First-principles data

A Zn atom (bonded to 4 O; 3.51 Å from the defect) at an O vacancy holding one H (charge +1; as H on metal; the missing O was bonded to 1 In and 2 Ga; nearest metals In at 2.0 Å, Ga at 2.7 Å, Ga at 2.9 Å, Zn at 3.2 Å and Zn at 3.3 Å) in amorphous InGaZnO4 of low density (4.75 g/cm³) was studied in HSE06 on r2SCAN geometries (remark: such values missed their lab check; a learned potential made the glass; includes a lasting rearrangement of the glass), where its zinc-67 quadrupolar coupling C_Q equals 46.5 MHz.